Simulation summary

2H-tungsten diselenide, vacant Se site, polytype 2H, measured unit-cell dimensions, charge q = 0
functional: r2SCAN
remark: such values missed their lab check, which had only other elements
initial-state W 4f binding-energy shift from the perfect crystal (mean over 3 atoms 2.5 Å from the defect's centre): 0.04 eV
initial-state Se 3d binding-energy shift from the perfect crystal (mean over 6 atoms 3.2 Å from the defect's centre): 0.00 eV
initial-state Se 3d binding-energy shift from the perfect crystal (one atom 3.5 Å from the defect's centre): -0.10 eV
initial-state Se 3d binding-energy shift from the perfect crystal (mean over 3 atoms 3.7 Å from the defect's centre): -0.02 eV
initial-state W 4f binding-energy shift from the perfect crystal (mean over 3 atoms 4.1 Å from the defect's centre): 0.04 eV
initial-state Se 3d binding-energy shift from the perfect crystal (mean over 6 atoms 4.7 Å from the defect's centre): 0.09 eV